Computed values

| Formula | Symmetry | Case | Method | Remark | Result |
|---|---|---|---|---|---|
| CGe$_2$Si$_9$Sn$_2$ | Cm, monoclinic | - | HISS | - | cell volume per atom 20.1 Å³ per atom |
| CaZn2GaAl | Imm2 | (100) surface, 8.1 Å film | HSE06 | doubtful: it includes the strain energy of another functional's geometry | surface energy 1.06 J m⁻² |
| BNaO$_4$Ti | I-4, tetragonal | point defect Cd$_{\mathrm{Na}}$, sublattice concentration 1/5 | DD-r²SCANH | - | calculated largest eigenvalue gap in the neighborhood of the Fermi level 4.067 eV; calculated energy gap between occupied and unoccupied states 2.585 eV; total spin magnetic moment of the cell 1 μ_B; largest atomic spin magnetic moment 0.352 μ_B |
| C$_2$Ge$_3$Si | P1, triclinic | - | MACE-MPA-0 (machine-learned potential) | - | cell volume per atom 14.9 Å³ per atom |
| AlCu$_2$Ti | Fm-3m, cubic | point defect Zn$_{\mathrm{Ti}}$, sublattice concentration 1/8 | PBEsol | - | density of states within about 0.4 eV of the Fermi energy 0.419 states/eV per atom |
| B$_2$PSb | R3m, rhombohedral | (11-20) slab, 8.6 Å thick layer | LDA | doubtful: it includes the strain energy of another functional's geometry | surface energy 1.39 J m⁻² |
| rock-salt yttrium monosulfide | - | (0 0 1) slab, 8.2 Å thick layer | LDA | - | surface energy 0.78 J m⁻² |
| niobium carbide (NbC) | P6$_3$/mmc, hexagonal | neutral point defect V$_{\mathrm{Nb}}$ (site 1 of 2), 48-atom simulation cell, Nb-rich chemical potentials | vdW-DF3-opt2 | doubtful: it includes the strain energy of another functional's geometry | formation energy E$_f$ 5.00 eV |
| B$_2$CIr$_2$La | I4/mmm, tetragonal | - | r²SCAN+SOC | - | E$_f$ -0.65 eV atom⁻¹ |
| HfSbY | P4/nmm, tetragonal | - | optB86b-vdW | - | density of states within about 0.2 eV of the Fermi energy 0.824 states/eV per atom |
| GaPuRh | P31m, trigonal | neutral point defect He$_{\mathrm{i}}$, supercell of 27 atoms | PBEsol | not the ground state | density of states within about 0.4 eV of the Fermi energy 2.037 states/eV per atom; spin polarization around the Fermi energy 70.66 %; total spin magnetic moment of the cell 45.29 μ_B |
| Co$_{16}$FeMo | C2/m, monoclinic | - | PET-OMat-S (machine-learned potential) | - | Voigt–Reuss–Hill shear modulus 90.43 GPa; E$_{VRH}$ 231.9 GPa; highest Gamma-point phonon wavenumber of the calculated cell 260.0 cm^-1; mixing energy relative to FeCo$_8$ and MoCo$_8$ in the I4/mmm structure 7.266 meV/atom; ν$_H$ 0.282; longitudinal sound velocity v$_l$ (polycrystalline) 5.726 km/s |
| AlCoTi | Cmcm, orthorhombic | neutral point defect V$_{\mathrm{Ti}}$, 36-atom cell, μ$_i$ = μ$_i$(pure element) | r²SCAN+rVV10 | - | formation energy E$_f$ 3.01 eV |
| GeS2 | Fdd2 | B substituting for Ge (site 1 of 2), 1 in 12 | PBEsol | - | total spin magnetic moment of the cell 1 μ_B; largest atomic spin magnetic moment 0.155 μ_B |
| K2NiF4-type Ba$_2$O$_4$Zr | - | - | HSE06 | - | calculated largest eigenvalue gap in the neighborhood of the Fermi level 4.620 eV; calculated energy gap between occupied and unoccupied states 4.620 eV |
| AlB2-type magnesium diboride | P6/mmm, hexagonal | point defect Lu$_{\mathrm{Mg}}$, sublattice concentration 1/24 | MS-B86bl | - | density of states within about 0.4 eV of the Fermi energy 0.207 states/eV per atom |
| copper(I) telluride (Cu$_2$Te) | Cmcm, orthorhombic | - | r²SCAN+D3(BJ) | - | density of states within about 0.4 eV of the Fermi energy 0.392 states/eV per atom |
| AlCoMn$_2$ | F-43m, cubic | point defect Sb$_{\mathrm{Co}}$, sublattice concentration 1/8 | r²SCAN+rVV10 | doubtful: the moment doesn't fit the electron count, so bands are partly filled on this k-mesh | total spin magnetic moment of the cell 69.33 μ_B; largest atomic spin magnetic moment 3.899 μ_B |
| CoAgAl2 | Cmme | - | WC | - | density of states within about 0.4 eV of the Fermi energy 0.199 states/eV per atom |
| In2Ga2Se3S | Fmm2 | - | SCAN+rVV10 | doubtful: the gap is so narrow that the bands may be crossed or inverted | calculated VBM–CBM gap 0.03 eV |
| Ag$_3$Al$_4$AuO$_8$ | Imm2, orthorhombic | - | HSE06 | doubtful: it includes the strain energy of another functional's geometry | mixing energy relative to AgAlO$_2$ and AuAlO$_2$ in the P63/mmc structure -9.098 meV/atom |
| AgGe$_2$Sr$_2$ | C2/m, monoclinic | - | PBEsol | without LO-TO splitting | highest phonon wavenumber at q = 0 (without LO–TO splitting) 204 cm^-1 |
| Ga6PSb5 | P3m1 | neutral Sb vacancy (site 1 of 5), 36-atom cell | r2SCAN | doubtful | total spin magnetic moment of the cell 0.981 μ_B; largest atomic spin magnetic moment 0.116 μ_B |
| Cs$_2$FrNbO$_4$ | I-42m, tetragonal | - | PET-MAD-S 1.6 (machine-learned potential) | - | highest Gamma-point phonon wavenumber of the calculated cell 775.1 cm^-1 |